First-principles data

1. Cu2ZnGeS3Te in Cm, P1 order with 50% unlike pairs: PET-OMat-S (machine-learned potential) average volume per atom 21.0 Å³/atom
2. tetragonal MoNi2Cu in I4/mmm: MACE-MPA-0 (machine-learned potential) isotropic shear modulus μ (Hill approximation) 94.19 GPa, VRH Young's modulus 248.2 GPa, c11 303.5 GPa, c12 174.6 GPa, c13 193.8 GPa, c33 309.9 GPa
3. tetragonal SrMg2PbGe in I4mm: r2SCAN theoretical density 5.244 g/cm3, average distance from each atom to its closest neighbor 2.940 Å, a-axis lattice constant 4.623 Å, c 36.98 Å, average of the 5 shortest interatomic distances from the Pb site 2.954 Å
4. tetragonal V5CoSi2 in P-4m2: HSE06 calculated band-gap energy 0.00 eV
5. orthorhombic Zr2ScRu3 in Immm: PBEsol ΔHf -0.39 eV atom⁻¹
6. triclinic Ca2MgTl4Al2 in P-1, P-1 ordered phase, 67% dissimilar pairs: BEEF-vdW (remark: doubtful: it includes the strain energy of another functional's geometry) ΔE relative to the C2/m configuration 16.29 meV per atom
7. orthorhombic HfSiO4 in Cmmm, biaxially strained by +2.4% in the (010) plane: r2SCAN calculated band-gap energy 2.32 eV; vs measured: unstrained HfSiO4 (amorphous): band gap 6.0 eV
8. YLu5Ru4Ni2 in I4/mmm, at 3 GPa: SevenNet-0 (machine-learned potential) average volume per atom 18.1 Å³/atom